{"compound": "Al(N(CH3)2)2(Me-amd) adsorbed on Al/Cu-terminated η2-CuAl(001) (axes b < c < a)", "system": "Me-amd: N,N'-dimethylacetamidinate", "method": "detailed balance with unit sticking on r2SCAN+rVV10//rev-vdW-DF2", "remark": "the same calculation in rev-vdW-DF2 missed its lab check on binding energies", "log10 of the desorption rate constant in s⁻¹ at 200 °C": -11.7, "log10 of the desorption rate constant in s⁻¹ at 300 °C": -5.7, "log10 of the desorption rate constant in s⁻¹ at 400 °C": -1.5}